Simulation summary

We ran DFT-HSE06 on Ga₂InCdAu₇ (C2) (remark: doubtful: the cell and its end members may not have kept one structure) and found that its energy of mixing from Au7In2Ga2 and Au7Cd2Ga2 in the C2/m structure is 1.959 meV/atom.